Computed values

With r²SCAN+rVV10, we obtain for orthorhombic Sc4Cr5MoO24 (#35) a net magnetization of 0.00 μ_B/atom.
Calculations on triclinic LiIn7Ge7O24(SO4) (#1) with r2SCAN meta-GGA yield a net magnetization of 0.00 μ_B/atom.